Simulation summary

* corundum (Al$_{2}$O$_{3}$), Ga substitutional on Al next to a La substitutional on Al, charge -1, spin 1/2, about C1 symmetry, nucleus: O with 3 Al at 1.81 to 1.92 Å and 1 Ga at 1.98 Å, 1.98 Å from the atom with the most spin: r²SCAN on HSE06 geometries (remark: this charge is never the stable one; in a test radical the isotropic part was over 25% off the all-electron value) isotropic ¹⁷O hyperfine coupling a -163 MHz, axial ¹⁷O hyperfine coupling b (A∥ = a + 2b) -17.3 MHz
* monoclinic ZrO$_{2}$, Ga substitutional on Zr, charge +1, spin 1, about C1 symmetry, nucleus: O with 3 Zr at 2.08 to 2.18 Å and 1 O at 2.32 Å, 5.13 Å from the atom with the most spin: r²SCAN on HSE06 geometries (remark: a lower, rearranged state exists; in a test radical the isotropic part was over 25% off the all-electron value) isotropic ¹⁷O hyperfine coupling a -25.3 MHz, axial ¹⁷O hyperfine coupling b (A∥ = a + 2b) -20.9 MHz
* monoclinic HfO$_{2}$ (P2$_{1}$/c), Mg substitutional on Hf next to the Cu interstitial, charge +2, spin 1/2, about C1 symmetry, nucleus: O with 1 Cu at 1.81 Å, 2 Hf at 2.17 to 2.27 Å and 1 Mg at 2.23 Å, 2.71 Å from the atom with the most spin: DD-PBE0 on HSE06 geometries isotropic ¹⁷O hyperfine coupling a -14.9 MHz, axial ¹⁷O hyperfine coupling b (A∥ = a + 2b) -8.65 MHz, quadrupole coupling eQVzz/h of ¹⁷O -7.37 MHz, net spin on the atom (in its Voronoi cell) 0.049 electrons